{"formula": "tetragonal P42/nmc HfO2 with Si substituting 6.25% of the cations", "case": "fully relaxed, single Hf30Si2O64 SQS", "xc": "r2SCAN+rVV10", "remark": "this method missed its lab check; the tetragonal cell is distorted, and is tetragonal only on average", "energy relative to the polar o-phase (Pca2_1) [meV per formula unit]": -13.3}